Within r²SCAN on HSE06 geometries, the complex formed by substitutional B and substitutional N in Si (charge -1, spin 1/2, about C3v symmetry, nucleus: N with 3 Si at 1.83 to 1.84 Å, part of the defect, 3.48 Å from the atom with the most spin) (remark: sensitive to the k-mesh; in a test radical the isotropic part was over 25% off the all-electron value) is found to have an isotropic ¹⁴N hfcc of 30.5 MHz and an axial part b of the ¹⁴N hyperfine interaction (A∥ = a_iso + 2b) of 0.37 MHz.